DFT results

formula & case & theory & remark & result \\
\hline
amorphous oxide of In and Zn in the atomic ratio 2:1 & In atom (with a share of the trapped electrons; neighbours O at 2.13, 2.17, 2.19 and 2.33 Å; nearest metal In at 2.98 Å; 3.35 Å from the defect) at interstitial H (charge -1; as a hydroxyl; nearest metals In at 2.4 Å, In at 2.5 Å, Zn at 2.6 Å, In at 2.7 Å and In at 2.8 Å) & r2SCAN ΔSCF & not checked against measurements; a learned potential made the glass; it may ionize in a larger cell; metals trap two of the electrons, and in HSE06 such forms are almost never as stable as charge +1; includes a lasting rearrangement of the glass; without the cell's charged background, about 0.2 eV higher per unit of positive charge & In 3d chemical shift in binding energy, referenced to the average of all In sites in the defect-free film -0.24 eV \\
amorphous oxide of In and Ga in the atomic ratio 3:1 & metal with a share of the trapped electrons at interstitial H (charge -1; with two electrons trapped on metals) & r2SCAN ΔSCF & not checked against measurements; a learned potential made the glass; without the cell's charged background, about 0.2 eV higher per unit of positive charge; most sites may ionize in a larger cell; some sites aren't minima in HSE06; most sites include a lasting rearrangement of the glass; most sites are probably less stable than at charge +1 & average In 3d chemical shift at 48 indium sites from the mean indium binding energy in the defect-free film -0.41 eV; minimum In 3d core-level binding-energy shift over 48 In sites (relative to the In mean in the defect-free film) -0.92 eV; maximum ΔEB(In 3d) over 48 In-occupied sites, referenced to the mean for In in the defect-free film 0.11 eV; average In 3d binding energy shift of the 11 In atoms coordinated by 3 O, with respect to the In average in the defect-free film -0.31 eV; average In 3d binding energy shift of the 24 In atoms coordinated by 4 O, with respect to the In average in the defect-free film -0.39 eV; average In 3d binding energy shift of the 13 In atoms coordinated by 5 O, with respect to the In average in the defect-free film -0.53 eV \\
amorphous InGa₃Zn₂O₈ capped with amorphous HfO₂ & In atom (bonded to 3 O at 2.08 to 2.15 Å and 1 N at 2.17 Å; bonded to the added N; 6.0 Å into the amorphous InGa3Zn2O8 from the other interface) at N on O's site with added H (charge 0; 4.9 Å into the amorphous InGa3Zn2O8 from the interface) in a stack & r2SCAN ΔSCF on HSE06 geometries & atoms' shifts narrowly missed their lab check; one small model of the interface; includes a wider rearrangement of the stack & In 3d binding energy shift with respect to the same atom without the defect -0.16 eV \\
amorphous InGaZnO_x (In/Ga/Zn molar ratio 3/1/1) & In atom (neighbours O at 2.07, 2.08 and 2.09 Å; H at 1.71 Å; nearest metal Zn at 3.05 Å; 1.71 Å from the defect) at an O vacancy holding one H (charge -1; as H on metal; the missing O was bonded to 3 In and 1 Ga; nearest metals Ga at 1.6 Å, In at 1.8 Å, In at 2.3 Å, In at 2.7 Å and In at 3.4 Å) & HSE06 ΔSCF on r2SCAN geometries & not checked against measurements; a learned potential made the glass; metals trap two of the electrons, and in HSE06 such forms are almost never as stable as charge +1; without the cell's charged background, about 0.2 eV higher per unit of positive charge & In 3d chemical shift in binding energy, referenced to the average of all In sites in the defect-free film -0.10 eV \\
amorphous oxide of In and Zn in the atomic ratio 1:5 & In atom (neighbours O at 2.13, 2.14, 2.15, 2.16, 2.21 and 2.29 Å; nearest metal Zn at 3.04 Å), defect-free, quenched sample 5 & HSE06 ΔSCF on r2SCAN geometries & not checked against measurements; a learned potential made the glass & In 3d chemical shift in binding energy, referenced to the average of all In sites in the defect-free film -0.44 eV \\
amorphous InGaZnO_x (In/Ga/Zn molar ratio 5/1/6) & In atom (with a share of the trapped electrons; neighbours O at 2.15, 2.17, 2.18, 2.22 and 2.29 Å; nearest metal In at 2.94 Å; 1.89 Å from the defect) at an O vacancy with one H 2.5 Å away (charge -1; as H on metal; the missing O was bonded to 2 In and 2 Zn; the metals nearest to the vacant site are In at 1.6 Å, In at 1.9 Å, In at 2.5 Å, Zn at 2.5 Å and Zn at 2.8 Å) & LAK ΔSCF on r2SCAN geometries & not checked against measurements; a learned potential made the glass; it may ionize in a larger cell; metals trap two of the electrons, and in HSE06 such forms are almost never as stable as charge +1; includes a lasting rearrangement of the glass; without the cell's charged background, about 0.2 eV higher per unit of positive charge & In 3d chemical shift in binding energy, referenced to the average of all In sites in the defect-free film -0.57 eV \\
amorphous oxide of In and Zn in the atomic ratio 5:1 & In atom (neighbours O at 2.11, 2.16, 2.19 and 2.24 Å; H at 1.78 Å; nearest metal In at 3.17 Å; 1.78 Å from the defect) at an O vacancy holding two H (charge +2; as one H on metal and a hydroxyl; the missing O was bonded to 3 In; nearest metals In at 2.0 Å, In at 2.3 Å, In at 2.7 Å, Zn at 2.8 Å and In at 3.5 Å) & r2SCAN ΔSCF & not checked against measurements; a learned potential made the glass; without the cell's charged background, about 0.2 eV higher per unit of positive charge & In 3d chemical shift in binding energy, referenced to the average of all In sites in the defect-free film 0.34 eV \\
amorphous InGaZnO_x (In/Ga/Zn molar ratio 5/1/3) & In atom (with a share of the trapped electrons; neighbours O at 2.12, 2.14, 2.31 and 2.56 Å; nearest metal In at 2.83 Å; 1.66 Å from the defect) at an O vacancy holding one H (charge -1; as H on metal; the missing O was bonded to 2 In and 2 Zn; nearest metals In at 1.7 Å, In at 2.0 Å, Zn at 2.3 Å, Zn at 2.9 Å and Ga at 3.6 Å) & HSE06 ΔSCF on r2SCAN geometries & not checked against measurements; a learned potential made the glass; it may ionize in a larger cell; metals trap two of the electrons, and in HSE06 such forms are almost never as stable as charge +1; without the cell's charged background, about 0.2 eV higher per unit of positive charge & In 3d chemical shift in binding energy, referenced to the average of all In sites in the defect-free film -0.15 eV \\
amorphous InGaZnO_x (In/Ga/Zn molar ratio 4/2/3) & metal atom (of those within 4 Å) whose 1s level changes most at an O vacancy (charge +2) & r2SCAN ΔSCF & not checked against measurements; a learned potential made the glass; without the cell's charged background, about 0.2 eV higher per unit of positive charge; some sites include a lasting rearrangement of the glass & average In 3d chemical shift at 11 indium sites from the mean indium binding energy in the defect-free film 0.49 eV; minimum In 3d core-level binding-energy shift over 11 In sites (relative to the In mean in the defect-free film) -0.07 eV; maximum ΔEB(In 3d) over 11 In-occupied sites, referenced to the mean for In in the defect-free film 0.69 eV; average In 3d binding energy shift of the 4 In atoms coordinated by 4 O, with respect to the In average in the defect-free film 0.63 eV; average In 3d binding energy shift of the 7 In atoms coordinated by 5 O, with respect to the In average in the defect-free film 0.40 eV \\
amorphous InGaZnO_x (In/Ga/Zn molar ratio 3/2/1) & In atom (with a share of the trapped electrons; neighbours O at 2.18, 2.19 and 2.36 Å; nearest metal Zn at 3.01 Å; 2.35 Å from the defect) at an O vacancy holding one H (charge -1; as H on metal; the missing O was bonded to 4 In; nearest metals In at 1.9 Å, In at 2.1 Å, In at 2.4 Å, In at 2.9 Å and Ga at 3.5 Å) & LAK ΔSCF on r2SCAN geometries & not checked against measurements; a learned potential made the glass; it may ionize in a larger cell; metals trap two of the electrons, and in HSE06 such forms are almost never as stable as charge +1; without the cell's charged background, about 0.2 eV higher per unit of positive charge & In 3d chemical shift in binding energy, referenced to the average of all In sites in the defect-free film -1.02 eV \\
amorphous In-Ga-Zn oxide (In:Ga:Zn = 4:1:1) & In atom (with a share of the trapped electrons; neighbours O at 2.14, 2.26, 2.31 and 2.35 Å; nearest metal In at 3.37 Å; 4.13 Å from the defect) at interstitial H (charge -1; as a hydroxyl; nearest metals Zn at 2.3 Å, In at 2.6 Å, In at 2.6 Å, Zn at 2.9 Å and In at 3.0 Å) & HSE06 ΔSCF on r2SCAN geometries & not checked against measurements; a learned potential made the glass; it may ionize in a larger cell; metals trap two of the electrons, and in HSE06 such forms are almost never as stable as charge +1; without the cell's charged background, about 0.2 eV higher per unit of positive charge & In 3d chemical shift in binding energy, referenced to the average of all In sites in the defect-free film -1.06 eV \\
amorphous InGaZnO_x (In/Ga/Zn molar ratio 10/1/1) & In atom (with a share of the trapped electrons; neighbours O at 2.14, 2.15 and 2.26 Å; nearest metal In at 2.85 Å; 2.05 Å from the defect) at an O vacancy (charge 0; the missing O was bonded to 3 In and 1 Zn; nearest metals In at 2.1 Å, In at 2.1 Å, Zn at 2.6 Å, In at 2.9 Å and Zn at 3.7 Å) & r2SCAN ΔSCF & not checked against measurements; a learned potential made the glass & In 3d chemical shift in binding energy, referenced to the average of all In sites in the defect-free film -0.01 eV \\
amorphous InGaZnO_x (In/Ga/Zn molar ratio 1/1/2) & In atom (neighbours O at 2.11, 2.12, 2.14, 2.18, 2.19 and 2.30 Å; nearest metal In at 3.08 Å), defect-free, quenched sample 7 & LAK ΔSCF on r2SCAN geometries & not checked against measurements; a learned potential made the glass & In 3d chemical shift in binding energy, referenced to the average of all In sites in the defect-free film -0.49 eV \\
amorphous In-Ga-Zn oxide (In:Ga:Zn = 1:2:1) & In atom (with a share of the trapped electrons; neighbours O at 2.14, 2.22, 2.27, 2.42 and 2.45 Å; nearest metal Zn at 3.02 Å; 3.4 Å from the defect) at an O vacancy holding one H (charge -1; as H on metal; the missing O was bonded to 2 In, 1 Ga and 1 Zn; nearest metals Zn at 1.9 Å, In at 2.3 Å, In at 2.3 Å, Ga at 2.5 Å and In at 3.4 Å) & HSE06 ΔSCF on r2SCAN geometries & not checked against measurements; a learned potential made the glass; it may ionize in a larger cell; metals trap two of the electrons, and in HSE06 such forms are almost never as stable as charge +1; without the cell's charged background, about 0.2 eV higher per unit of positive charge & In 3d chemical shift in binding energy, referenced to the average of all In sites in the defect-free film -0.98 eV \\
atomistic model 2 of the all-amorphous SiO₂-on-InGaZnO₄ stack & In atom (bonded to 1 N at 2.07 Å and 4 O at 2.12 to 2.21 Å; bonded to the added N; 1.2 Å into the amorphous InGaZnO4 from the interface) at an O vacancy with 2 N in place of 2 O beside it (charge 0; 2.6 Å into the amorphous InGaZnO4 from the interface) in a stack & PBEsol ΔSCF on HSE06 geometries & atoms' shifts narrowly missed their lab check; one small model of the interface; includes a wider rearrangement of the stack; atoms move off their sites & In 3d chemical shift from the average binding energy in the bulk-like region of the amorphous InGaZnO₄ in the absence of the defect -0.12 eV; In 3d initial-state shift with respect to the average binding energy in the interior of the amorphous InGaZnO₄ without the defect -0.19 eV; core-hole screening part of the indium 3d XPS peak shift from the mean position inside the defect-free amorphous InGaZnO₄ layer 0.07 eV \\
amorphous In-Ga-Zn oxide (In:Ga:Zn = 3:1:2) & metal with a share of the trapped electrons at an O vacancy holding one H (charge -1; with two electrons trapped on metals) & LAK ΔSCF on r2SCAN geometries & not checked against measurements; a learned potential made the glass; without the cell's charged background, about 0.2 eV higher per unit of positive charge; most sites may ionize in a larger cell; some sites aren't minima in HSE06; some sites include a lasting rearrangement of the glass; most sites are probably less stable than at charge +1 & average In 3d binding energy shift of the 7 In atoms coordinated by 5 O, with respect to the In average in the defect-free film -0.36 eV \\
amorphous Al2O3 on amorphous InGaZn4O7 & In atom (bonded to 5 O at 2.07 to 2.25 Å; bonded to the added O; 0.6 Å into the amorphous InGaZn4O7 from the interface) at interstitial O (charge -2; 2.2 Å into the amorphous InGaZn4O7 from the interface) in a stack & HSE06 ΔSCF & atoms' shifts narrowly missed their lab check; one small model of the interface; includes a wider rearrangement of the stack & In 3d binding energy shift with respect to the same atom without the defect -0.89 eV \\
amorphous oxide of In and Ga in the atomic ratio 2:1 & In atom (with a share of the trapped electrons; neighbours O at 2.09, 2.11 and 2.25 Å; nearest metal In at 2.89 Å; 1.64 Å from the defect) at an O vacancy (charge 0; the missing O was bonded to 3 In; nearest metals In at 1.6 Å, In at 1.9 Å, In at 2.3 Å, In at 3.3 Å and In at 3.5 Å) & LAK ΔSCF on r2SCAN geometries & not checked against measurements; a learned potential made the glass & In 3d chemical shift in binding energy, referenced to the average of all In sites in the defect-free film -0.43 eV \\
In1 P1 & defect pair of a vacant indium site and a sulfur-for-phosphorus substitution, charge -2, atom: In with 1 S at 2.55 Å and 3 P at 2.56 Å, 2.5 Å from the defect & HSE06 ΔSCF on r2SCAN geometries & such values missed their lab check, which had only other elements; one k-point can split like atoms by about 0.3 eV & In 3d core-level shift (CLS) referenced to the ideal bulk crystal -0.19 eV \\
amorphous In₃GaZn₂O₈ capped with amorphous Al₂O₃ & In atom (bonded to 4 O at 2.04 to 2.32 Å and 1 Zn at 2.95 Å; 2.0 Å from the defect's centre; 7.0 Å into the amorphous In3GaZn2O8 from the interface) at an O vacancy (charge 0; 5.2 Å into the amorphous In3GaZn2O8 from the interface) in a stack & HSE06 ΔSCF & atoms' shifts narrowly missed their lab check; one small model of the interface & In 3d chemical shift from the average binding energy in the bulk-like region of the amorphous In₃GaZn₂O₈ in the absence of the defect -0.13 eV \\
amorphous InGaZnO_x (In/Ga/Zn molar ratio 2/1/1) & In atom (with a share of the trapped electrons; neighbours O at 2.19, 2.22, 2.23 and 2.27 Å; H at 2.06 Å; nearest metal In at 2.79 Å; 1.83 Å from the defect) at an O vacancy holding one H (charge -1; as H on metal; the missing O was bonded to 3 In and 1 Zn; nearest metals In at 1.8 Å, In at 2.1 Å, Zn at 2.2 Å, In at 2.3 Å and Ga at 3.2 Å) & LAK ΔSCF on r2SCAN geometries & not checked against measurements; a learned potential made the glass; it may ionize in a larger cell; metals trap two of the electrons, and in HSE06 such forms are almost never as stable as charge +1; without the cell's charged background, about 0.2 eV higher per unit of positive charge & In 3d chemical shift in binding energy, referenced to the average of all In sites in the defect-free film -0.70 eV \\
amorphous InGaZnO_x (In/Ga/Zn molar ratio 2/1/3) & In atom (neighbours O at 2.12, 2.17, 2.18 and 2.29 Å; H at 1.82 Å; nearest metal Zn at 2.99 Å; 1.82 Å from the defect) at an O vacancy holding two H (charge 0; as two H on metals; the missing O was bonded to 3 In and 1 Zn; nearest metals In at 2.0 Å, Zn at 2.3 Å, In at 2.5 Å, In at 2.5 Å and Zn at 2.6 Å) & r2SCAN ΔSCF & not checked against measurements; a learned potential made the glass & In 3d chemical shift in binding energy, referenced to the average of all In sites in the defect-free film 0.01 eV \\
amorphous oxide of In and Ga in the atomic ratio 1:1 & In atom (with a share of the trapped electrons; neighbours O at 2.02, 2.09 and 2.23 Å; nearest metal Ga at 2.69 Å; 1.57 Å from the defect) at an O vacancy holding one H (charge -1; as H on metal; the missing O was bonded to 3 In and 1 Ga; nearest metals In at 1.6 Å, Ga at 1.7 Å, In at 2.4 Å, In at 2.4 Å and Ga at 3.6 Å) & HSE06 ΔSCF on r2SCAN geometries & not checked against measurements; a learned potential made the glass; metals trap two of the electrons, and in HSE06 such forms are almost never as stable as charge +1; without the cell's charged background, about 0.2 eV higher per unit of positive charge & In 3d chemical shift in binding energy, referenced to the average of all In sites in the defect-free film -0.15 eV \\
amorphous HfO2 on amorphous In3GaZn2O8 & In atom (bonded to 5 O at 2.09 to 2.17 Å; 2.3 Å from the defect's centre; 1.8 Å into the amorphous In3GaZn2O8 from the interface) at an O vacancy (charge +2; 0.4 Å into the amorphous HfO2 from the interface) in a stack & r2SCAN ΔSCF on HSE06 geometries & atoms' shifts narrowly missed their lab check; one small model of the interface; includes a wider rearrangement of the stack; atoms move off their sites & In 3d binding energy shift with respect to the same atom without the defect 0.43 eV \\
amorphous InGaZnO_x (In/Ga/Zn molar ratio 2/3/1) & In atom (neighbours O at 2.13, 2.18, 2.22, 2.25 and 2.41 Å; H at 1.90 Å; nearest metal Zn at 3.20 Å; 1.9 Å from the defect) at interstitial H (charge -1; as H on metal; nearest metals In at 1.9 Å, In at 2.0 Å, Ga at 3.0 Å, Ga at 3.2 Å and In at 3.4 Å) & r2SCAN ΔSCF & not checked against measurements; a learned potential made the glass; the structure isn't a minimum in HSE06; usually not the lowest form at this charge; without the cell's charged background, about 0.2 eV higher per unit of positive charge & In 3d chemical shift in binding energy, referenced to the average of all In sites in the defect-free film 0.03 eV \\
a-InGaZnO₄ obtained at a quenching rate of 270 K ps⁻¹ & In atom (with a share of the trapped electrons; neighbours O at 2.10, 2.13, 2.26 and 2.47 Å; nearest metal In at 2.75 Å; 2.95 Å from the defect) at interstitial H (charge -1; as a hydroxyl; nearest metals Zn at 2.3 Å, Zn at 2.4 Å, In at 3.0 Å, Ga at 3.0 Å and In at 3.0 Å) & HSE06 ΔSCF on r2SCAN geometries & not checked against measurements; a learned potential made the glass; metals trap two of the electrons, and in HSE06 such forms are almost never as stable as charge +1; without the cell's charged background, about 0.2 eV higher per unit of positive charge & In 3d chemical shift in binding energy, referenced to the average of all In sites in the defect-free film -0.41 eV \\
amorphous InGaZnO_x (In/Ga/Zn molar ratio 1/4/1) & In atom (with a share of the trapped electrons; neighbours O at 2.14, 2.17, 2.20, 2.27 and 2.49 Å; nearest metal Ga at 2.68 Å; 2.75 Å from the defect) at interstitial H (charge -1; as a hydroxyl; nearest metals Ga at 2.5 Å, In at 2.7 Å, In at 2.8 Å, In at 3.2 Å and Ga at 3.2 Å) & HSE06 ΔSCF on r2SCAN geometries & not checked against measurements; a learned potential made the glass; metals trap two of the electrons, and in HSE06 such forms are almost never as stable as charge +1; without the cell's charged background, about 0.2 eV higher per unit of positive charge & In 3d chemical shift in binding energy, referenced to the average of all In sites in the defect-free film -0.75 eV \\
amorphous In-Ga oxide (In:Ga = 1:5) & In atom (neighbours O at 2.15, 2.16, 2.16 and 2.23 Å; H at 1.68 Å; nearest metal Ga at 2.87 Å; 1.68 Å from the defect) at an O vacancy holding one H (charge -1; as H on metal; the missing O was bonded to 1 In and 2 Ga; nearest metals Ga at 1.4 Å, Ga at 1.6 Å, In at 2.4 Å, Ga at 2.9 Å and Ga at 3.4 Å) & HSE06 ΔSCF on r2SCAN geometries & not checked against measurements; a learned potential made the glass; metals trap two of the electrons, and in HSE06 such forms are almost never as stable as charge +1; without the cell's charged background, about 0.2 eV higher per unit of positive charge & In 3d chemical shift in binding energy, referenced to the average of all In sites in the defect-free film -0.41 eV \\